Relaxed structures from a DFT study of the gas-phase ligand exchange Ti(N(CH3)2)4 + AlI3 → Ti(N(CH3)2)3I + Al(N(CH3)2)I2

They can include metastable forms and fragments. Learned potentials proposed many of the starting structures.

The products' complex (1 Al, 8 C, 24 H, 3 I, 4 N and 1 Ti atoms, singlet), relaxed in ωB97X-D3(BJ):
41
pbc="F F F"
Ti -0.578 0.087 0.123
C -0.128 -1.441 2.935
H -1.175 -1.752 3.052
H 0.525 -2.157 3.464
H -0.006 -0.458 3.406
N 0.231 -1.383 1.505
C -0.12 -2.678 0.882
H 0.421 -3.507 1.364
H -1.204 -2.853 0.972
H 0.156 -2.69 -0.183
C -0.365 2.195 1.77
H 0.312 3.066 1.823
H 0.19 1.351 2.218
H -1.254 2.376 2.4
N -0.745 1.897 0.402
C -1.619 2.886 -0.188
H -1.116 3.868 -0.253
H -2.532 2.995 0.425
H -1.928 2.583 -1.196
C -1.941 -1.529 -1.972
H -2.067 -2.22 -1.13
H -2.952 -1.222 -2.296
H -1.452 -2.068 -2.805
N -1.16 -0.373 -1.578
C -0.992 0.586 -2.655
H -1.966 0.996 -2.981
H -0.353 1.426 -2.341
H -0.515 0.115 -3.533
C 1.906 -0.676 -1.607
H 1.522 -0.144 -2.489
H 2.994 -0.812 -1.73
H 1.448 -1.673 -1.584
N 1.606 0.078 -0.373
C 2.206 1.418 -0.491
H 1.755 1.969 -1.332
H 3.294 1.347 -0.665
H 2.048 1.997 0.425
Al 2.042 -0.908 1.178
I 2.98 0.522 2.988
I -2.98 -0.337 1.264
I 3.509 -2.876 0.785

The reactants' complex (1 Al, 8 C, 24 H, 3 I, 4 N and 1 Ti atoms, singlet), relaxed in ωB97X-D3(BJ):
41
pbc="F F F"
Ti -0.03 -0.252 0.119
C 2.472 -1.234 1.07
H 2.528 -2.248 1.51
H 2.561 -1.321 -0.022
H 3.34 -0.651 1.417
N 1.228 -0.576 1.452
C 1.168 -0.334 2.881
H 1.318 -1.274 3.442
H 1.959 0.375 3.187
H 0.196 0.079 3.175
C -2.935 -0.704 0.617
H -2.764 -1.46 -0.158
H -3.744 -0.028 0.279
H -3.296 -1.226 1.523
N -1.716 0.036 0.9
C -1.924 0.988 1.978
H -1.004 1.539 2.216
H -2.699 1.732 1.712
H -2.256 0.476 2.9
C -0.558 1.686 -2.021
H -1.588 1.479 -1.684
H -0.533 2.693 -2.464
H -0.276 0.969 -2.804
N 0.386 1.592 -0.881
C 0.116 2.724 0.038
H -0.958 2.787 0.263
H 0.426 3.679 -0.42
H 0.684 2.597 0.97
C -1.089 -1.658 -2.16
H -1.691 -0.738 -2.152
H -1.792 -2.511 -2.189
H -0.493 -1.669 -3.091
N -0.231 -1.739 -0.99
C 0.468 -3.009 -0.919
H -0.251 -3.846 -0.984
H 1.192 -3.111 -1.748
H 1.009 -3.107 0.03
Al 2.187 1.755 -1.536
I 2.618 -0.36 -2.796
I 2.262 3.729 -3.058
I 3.707 2.142 0.399
